{"formula": "clean (100)-oriented TiN surface", "case": "surface Ti atom (bonded to 5 N, and to F of the adsorbate; level with the adsorbate-free surface's top heavy atom; Ti-N 2.08 to 2.18 Å, Ti-adsorbate F 2.07 Å; one of 2 alike) beside intact adsorbed WF6, surface coverage 0.86 nm⁻²", "xc": "RPBE ΔSCF on r²SCAN+rVV10 geometries", "remark": "its lab check passed, but had no case like this; its calibration, in a metal, may not carry over", "titanium 2p3/2 electron binding energy below the Fermi level after calibration against a single experimental peak [eV]": 454.84}
{"formula": "pristine C54 TiSi2(001)", "case": "surface Ti atom (bonded to 8 Si, and to S of the adsorbate; level with the adsorbate-free surface's top heavy atom) beside intact adsorbed thiophene, surface coverage 0.64 nm⁻²", "xc": "PBEsol ΔSCF on r²SCAN+rVV10 geometries", "remark": "its lab check passed, but had no case like this; the thin slab distorts; the surface is metastable, as it has a lower form; its calibration, in a metal, may not carry over", "titanium 2p3/2 electron binding energy below the Fermi level after calibration against a single experimental peak [eV]": 453.83}